Simulation summary

According to HSE, a complex of a W-on-Hf substitution and an O-site vacancy (WHf–VO) in monoclinic HfO₂ in P2₁/c, monoclinic (charge -1, spin 3/2, on the O site with 3 Hf at a mean 2.08 Å, about C1 symmetry, nucleus: Hf with 6 O at 2.04 to 2.25 Å, 2.95 Å from the atom with the most spin) (remark: hardly checked against measurements for such a metal; the isotropic part lacks core polarization) has a ¹⁷⁷Hf principal hyperfine coupling constant (smallest in magnitude) of -14.8 MHz, an intermediate-magnitude principal value of the ¹⁷⁷Hf hyperfine tensor of -16.0 MHz and a principal component of A(¹⁷⁷Hf) with the largest absolute value of -16.7 MHz. According to ωB97M-V//ωB97X-D3(BJ), gaseous Mo(CH3CH(CH3)O)I3 (remark: the singlet is spin-contaminated, so the true gap may be twice this) has a singlet energy relative to the triplet of 32.8 kJ/mol. According to PBEsol on HSE06 geometries, F on O's site next to a vacancy of O in rutile GeO2 in P42/mnm (charge 0, spin 1/2, about C2v symmetry, nucleus: O with 3 Ge at 1.87 to 1.92 Å, 3.48 Å from the atom with the most spin, mean of 4 alike) has an isotropic part of the ¹⁷O hyperfine tensor of -4.05 MHz, an anisotropic part b of the ¹⁷O hyperfine interaction (A∥ = a_iso + 2b) of -0.22 MHz, a quadrupolar coupling constant χ of oxygen-17 of 7.75 MHz and a Voronoi spin population of the atom of 0.001 electrons. According to optB86b-vdW on r²SCAN geometries, Ir solute in NiSi in Pnma, orthorhombic (element-rich limits at μ_i = μ_i(pure element) or where a vacancy formation energy reaches zero, other compounds neglected) (remark: not checked against measurements) has an equilibrium activation energy for diffusion by the interstitial mechanism, relative to its most stable site (Ni-rich limit) of 3.73 eV and an equilibrium activation energy for diffusion by the interstitial mechanism, relative to its most stable site (Si-rich limit) of 4.71 eV. At the detailed balance with unit sticking on rev-vdW-DF2 level, atomic I adsorbed on Al-terminated Ni2Al3(10-11) (remark: this method missed its lab check on binding energies) shows a base-10 logarithm of the desorption rate constant in s⁻¹ at 200 °C of -21.5, a base-10 logarithm of the desorption rate constant in s⁻¹ at 300 °C of -15.3 and a base-10 logarithm of the desorption rate constant in s⁻¹ at 400 °C of -11.0. At the r²SCAN with HSE06 band edges level, Au on Hf's site in HfSiO4 in I41/amd (in the growth that favours it most, with chemical potentials relative to the elements of 0 eV for Au and -9.45 eV for Hf) (remark: not checked against measurements) shows a formation energy (charge +3, Fermi level at VBM) of 4.62 eV, a formation energy (charge +2, Fermi level at VBM) of 4.99 eV, a formation energy (charge +1, Fermi level at VBM) of 4.93 eV, a formation energy (charge 0, Fermi level at VBM) of 5.82 eV, a formation energy (charge -1, Fermi level at VBM) of 7.63 eV and a formation energy (charge -2, Fermi level at VBM) of 10.52 eV. According to TASK on r²SCAN geometries, crystalline InGaZnO₄ (R3m) containing 7.7×10²⁰ cm⁻³ of substitutional W on 6.25% of the Ga positions (Ga and Zn in separate layers, periodic neutral dopants, undoped r2SCAN lattice, site symmetry 3m, no SOC) (remark: not checked against measurements; another form is close in energy, and other methods may prefer it) has a centroid of the majority-spin W d resonance in the conduction band, measured from the valence band maximum of 3.98 eV, a bottom edge of the W d level (majority spin) in the CB relative to the VBM of 3.94 eV, a top of the W d level for majority spin inside the conduction band, VBM-referenced of 4.02 eV, an electron filling of the spin-majority W d-derived level in the conduction band of 0.0 % and a W contribution to the W d level in the conduction band, majority-spin channel of 65 %. At the PBE0-D3(BJ)/SMD//B3LYP-D4 level, CH₃COOH(aq) + Si(OH)(NHSiH₃)₃(aq) → Si(OH)(NHSiH₃)₂(OC(O)(CH₃))(aq) + SiH₃(NH₂)(aq) (1 M undissociated species in pure water, implicit solvent only) (remark: checked against only a few measurements) shows a Gibbs free energy of reaction at 25 °C of -9.4 kJ/mol. At the r²SCAN ΔSCF on r²SCAN+rVV10 geometries level, a C atom (bonded to H, O and 2 C; one of 4 alike) of intact adsorbed Hf(OiPr)4 on amorphous SiO2 with 4.1 OH per nm² (coverage 0.34 per nm²) (remark: its lab check passed, but had no case like this; one small patch, and a learned potential made the glass; the surface is metastable, as it has a lower form; at best metastable, as a reacted form is lower) shows a binding energy E_b of the carbon 1s level with respect to the vacuum level of the surface without adsorbates (calibrated to one measured line) of 291.55 eV. At the r²SCAN with semicore states level, a Ga atom (bonded to 4 O at 1.79 to 1.89 Å) in amorphous ternary oxide containing indium and gallium in a mole ratio of 2 to 1 (defect-free quenched configuration #3) (remark: such values missed their lab check; a learned potential made the glass) shows a ⁷¹Ga quadrupolar coupling constant C_Q of -24.5 MHz. According to r²SCAN+rVV10 on rescaled PBEsol geometries, the solute Sb on the (111) surface of Cu in Fm-3m (unreconstructed, with the A step (close-packed, with a square microfacet), on the vicinal (557) surface with terraces 12.4 Å wide, one Sb per 7.6 Å of step, relative to Sb in place of a top-layer Cu atom in the terrace's middle) (remark: not checked against measurements) has a site energy of the solute embedded in the step edge in place of one copper atom of -0.45 eV, a site energy E_site of an impurity substituting for an outermost-layer Cu atom at the bottom of the step of 0.51 eV, a site energy of the solute adsorbed at the step, with a bulk reservoir for the extra copper atom of -0.27 eV and a relative energy of the adatom-on-terrace configuration (additional Cu atom taken at the bulk energy per atom) of 0.56 eV. At the RPBE level, AlV₂C in P6₃/mmc, hexagonal (MAX phase, (101̄0)[1̄21̄0] shear, other stresses relaxed) shows a τ_true(γ = 1.4%) of 1.77 GPa, a τ_true(γ = 3.5%) of 4.34 GPa, a τ_true(γ = 7%) of 8.34 GPa, a τ_true(γ = 10.5%) of 12.2 GPa, a τ_true(γ = 14%) of 15.8 GPa and a τ_true(γ = 17.5%) of 18.9 GPa.